Simulation summary

TaPt₂, slab cut parallel to the (001) plane, thickness ≈ 8 Å, indexed as {11-20} in the underlying hexagonal cell, V substituted for the outermost Ta by PBEsol+D3(BJ)-ATM → work function Φ 4.48 eV
RhCoZnAl [F4̄3m], (110) surface plane, 10.3 Å thick layer by DFT (PBEsol) → work function Φ 4.83 eV
Sc4Ru2PdGa [R-3m], (11-20) surface, 6.8 Å film by WC → work function Φ 3.48 eV
TiNbPdZn [P4mm], (110) surface plane, 4.0 Å thick layer by HISS+SOC → work function Φ 4.05 eV
CaPt₂GaSi [P4/nmm], (100) surface plane, 6.2 Å thick layer by rev-vdW-DF2 (remark: doubtful) → work function Φ 4.07 eV
ZrTaSi [I4/mmm], (001) surface plane, 14.6 Å thick layer by DFT (PBEsol) → work function Φ 3.18 eV
MnCo5Ga4 [P4/mmm], (110) surface, 8.0 Å film by BEEF-vdW → work function Φ 5.00 eV
D022 NbAl₃ [I4/mmm], (100) surface plane, 7.6 Å thick layer by TM → work function Φ 4.38 eV